First-principles data

At the DFT-HSE06 level, 2 H added to a regular Ge-Ge bond near the interface of GeO2 on the (001) face of Ge (model 2) (at a depth of 0.0 Å in the Ge from interface 1) (remark: one site in one model; the defect moves or rebonds away from this site; not checked against measurements) shows a binding energy (positive if bound) relative to 2 separate atoms of interstitial H 8.6 Å into the Ge (Fermi level at the VBM of Ge) of 2.79 eV, a binding energy (positive if bound) relative to 2 separate atoms of interstitial H 8.6 Å into the Ge (Fermi level at mid-gap of Ge) of 3.46 eV and a binding energy (positive if bound) relative to 2 separate atoms of interstitial H 8.6 Å into the Ge (Fermi level at the CBM of Ge) of 2.82 eV.